First-principles data

Task: estimate the r2SCAN meta-GGA result for the (11-20) facet of InBP2 (space group R3m, no. 160) (9.1 Å thick film).
Answer: average nearest-neighbor distance 2.161 angstrom, z_max − z_min of the slab's atomic positions 8.920 angstrom and shortest interatomic distance 1.894 angstrom

Q: What does PET-OMat-S (machine-learned potential) give for the (10-10) facet of Nb2V3Fe (space group P63/mmc, no. 194) (4.3 Å thick film)?
A: The surface energy γ is 2.57 J/m^2.

Task: estimate the r2SCAN meta-GGA result for a (100)-oriented film of EuZnSbF (about 8 Å thick, with bismuth in place of the outermost antimony).
Answer: largest local magnetic moment (spin contribution) 6.577 μB

Q: What does r2SCAN+rVV10 give for Cu-site Ni in BaCuPS4 (space group I-4, no. 82) (1 in every 4 substituted)?
A: The net magnetic moment of the simulation cell (spin only) is 1 μB and the largest local magnetic moment (spin contribution) is 0.769 μB.

Q: What does SCAN+rVV10 give for Nb substituting for Mo (site 1 of 2) in alpha-NiMoO4 (space group C2/m) (1 in 4) (remark: doubtful: it includes the strain energy of another functional's geometry)?
A: The energy of substitution is -0.98 eV.

Q: What does r2SCAN meta-GGA give for B substituting for C in TiSiC2 (space group P-4m2) (1 in 16)?
A: The calculated maximum gap around the Fermi energy is 0.741 eV and the calculated highest occupied to lowest unoccupied eigenvalue gap is 0.741 eV.

Task: estimate the SevenNet-0 (machine-learned potential) result for Zr2PtGe2 (space group C2/m).
Answer: B0 136 GPa

Task: estimate the r2SCAN meta-GGA result for Sr4NiS6 (space group R-3c, no. 167).
Answer: electron effective mass 0.66 m_0

Task: estimate the HSE06 hybrid DFT result for Cd3Zn5S4Se4 (space group P3m1, no. 156).
Answer: calculated maximum gap around the Fermi energy 1.767 eV and calculated highest occupied to lowest unoccupied eigenvalue gap 1.767 eV

Task: estimate the HSE06 hybrid DFT result for a neutral Y vacancy (4-fold site) in Y3Al2 (space group P4/mbm, no. 127) (30-site supercell, μ_Al at the Al-rich limit) (remark: doubtful: it includes the strain energy of another functional's geometry).
Answer: formation energy 1.63 eV

Q: What does r2SCAN meta-GGA give for ScAgF4 (space group P21/c, no. 14)?
A: The shortest interatomic distance is 1.974 angstrom.

Q: What does vdW-DF give for a neutral Sr vacancy in Sr2IrZn7 (space group P-4m2, no. 115) (30-atom host supercell, chemical potentials taken from the elemental phases) (remark: doubtful: it includes the strain energy of another functional's geometry)?
A: The formation energy is 3.46 eV.

Q: What does DFT (PBEsol) give for a neutral Zn vacancy (next to 6 Al, 4 Ti and 2 Zn) in Ti2Zn3Al3 (space group Pmmm) (32-atom cell, from the pure elements)?
A: The formation energy is 1.90 eV.

Task: estimate the r2SCAN0 result for As substituting for P in Ag3PO4 (space group R3c) (1 in 8).
Answer: calculated maximum gap around the Fermi energy 2.975 eV and calculated highest occupied to lowest unoccupied eigenvalue gap 2.975 eV

Task: estimate the AM05 result for a neutral Ga vacancy (site 2 of 5) in InGa5AlAs7 (space group R3m) (42-atom cell, from the pure elements) (remark: doubtful: it includes the strain energy of another functional's geometry).
Answer: formation energy 3.34 eV

Q: What does mBEEF give for the (100) facet of LaCuAlSi2 (space group I-4m2, no. 119) (8.1 Å thick film)?
A: The workfunction is 3.89 eV.